Simulation summary

Ga₂Ni₇La₃ in R-3m | DFT (r2SCAN) | interband ε_2 at 0.5 eV: 73 | interband ε_2 at 0.75 eV: 62 | interband ε_2 at 1 eV: 45 | interband ε_2 at 1.25 eV: 38 | interband ε_2 at 1.5 eV: 35 | interband ε_2 at 2 eV: 21
NiScSi₃ in Cmmm | DFT (r2SCAN) | interband ε_2 at 3 eV: 18 | interband ε_2 at 5 eV: 12
Sc2MgGeC in P4/mmm | DFT (r2SCAN) | interband ε_2 at 3 eV: 17 | interband ε_2 at 5 eV: 7.9
NiY₂Ge₆ in Cmmm | DFT (r2SCAN) | interband ε_2 at 0.5 eV: 56 | interband ε_2 at 0.75 eV: 32 | interband ε_2 at 1 eV: 25 | interband ε_2 at 1.25 eV: 28 | interband ε_2 at 1.5 eV: 27 | interband ε_2 at 2 eV: 22
Ni₁₂Y₂P₇ in P-3 | DFT (r2SCAN) | interband ε_2 at 3 eV: 11 | interband ε_2 at 5 eV: 6.7
PrCoGe3 in I4mm | DFT (r2SCAN) | interband ε_2 at 0.5 eV: 35 | interband ε_2 at 0.75 eV: 41 | interband ε_2 at 1 eV: 22 | interband ε_2 at 1.25 eV: 33 | interband ε_2 at 1.5 eV: 40 | interband ε_2 at 2 eV: 28
Ta5MoMn4 in P4/mmm | DFT (r2SCAN) | interband ε_2 at 3 eV: 26 | interband ε_2 at 5 eV: 17
ordered In₁.₅Ga₃.₅Sn in P2/m | DFT (r2SCAN) | interband ε_2 at 0.5 eV: 197 | interband ε_2 at 0.75 eV: 121 | interband ε_2 at 1 eV: 76 | interband ε_2 at 1.25 eV: 51 | interband ε_2 at 1.5 eV: 36 | interband ε_2 at 2 eV: 23
VMo15 in Cmmm | DFT (r2SCAN) | interband ε_2 at 0.5 eV: 18 | interband ε_2 at 0.75 eV: 20 | interband ε_2 at 1 eV: 23 | interband ε_2 at 1.25 eV: 25 | interband ε_2 at 1.5 eV: 29 | interband ε_2 at 2 eV: 30
Mo₂SiP in Imm2 | DFT (r2SCAN) | interband ε_2 at 0.5 eV: 56 | interband ε_2 at 0.75 eV: 14 | interband ε_2 at 1 eV: 7.9 | interband ε_2 at 1.25 eV: 12 | interband ε_2 at 1.5 eV: 16 | interband ε_2 at 2 eV: 17
PtCoLa₄ in C2/c | DFT (r2SCAN) | interband ε_2 at 3 eV: 11 | interband ε_2 at 5 eV: 7.7
Zn₅ScCa₄ in P4/mmm | DFT (r2SCAN) | interband ε_2 at 3 eV: 7.5 | interband ε_2 at 5 eV: 4.6